According to HSE12s, HfLi2Ti [P4mm, tetragonal] (same cell size and shape as HfTiAg2) has a calculated electronic band gap of 0.00 eV.
According to r²SCAN, Cl6Cs2S [Fm-3m, cubic] has a me* of 0.69 m_e.
According to r²SCAN, MoTa3W4 [Cmmm, orthorhombic] has a room-temperature resistivity of 4.5 micro-ohm cm.
At the PET-MAD-S 1.6 (machine-learned potential) level, AgF6GaTl2 [P-3m1, trigonal] shows a G_Hill of 7.41 GPa, an aggregate Young's modulus Y (VRH) of 19.60 GPa, a single-crystal elastic constant C11 of 31.55 GPa, a single-crystal elastic constant C12 of 10.03 GPa, a single-crystal elastic constant C13 of 4.03 GPa and a single-crystal elastic constant C33 of 75.47 GPa.
At the MS0 level, GeHfO8Si2 [Immm, orthorhombic] shows a formation energy per atom of -2.63 eV atom⁻¹.
According to mBEEF, CaCo3GeSn [P-6m2, hexagonal] (remark: doubtful: it includes the strain energy of another functional's geometry) has a formation energy per atom of -0.15 eV atom⁻¹.
At the GGA-PBEsol level, Ta2Nb2CN3 [Pmm2] shows a room-temperature resistivity of 30.4 micro-ohm cm.
At the GGA-PBEsol level, Al3GaP3Sb [Cm, monoclinic] shows a lowest optical-branch frequency at the BZ center (negative for an imaginary mode) of 56.46 cm-1.
According to GGA-PBEsol, Ti3VC2P2 [P3m1] (remark: without LO-TO splitting) has a top zone-centre optical mode of 612 cm-1.
According to N12, AsIn2O8Ta [Cmmm, orthorhombic] has a calculated electronic band gap of 1.09 eV.
According to GGA-PBEsol, Al5Bi4In2P3 [R3m, rhombohedral] has a single-crystal elastic constant C44 of 19.15 GPa, a Hill-averaged Poisson ratio of 0.310, a polycrystalline longitudinal sound velocity of 3.842 km s⁻¹, a polycrystalline transverse sound velocity of 2.016 km s⁻¹ and a Debye temperature from elastic constants of 220.8 K.
At the GGA-PBEsol level, GeHf2O8Zr [C222, orthorhombic] shows a formation energy per atom of -3.01 eV atom⁻¹.